Ga5InBAs7 (No. 160), Be replacing Ga (site 3 of 5), 5% Be-doped
functional: DFT-r2SCAN
calculated occupied-unoccupied gap: 0.000 eV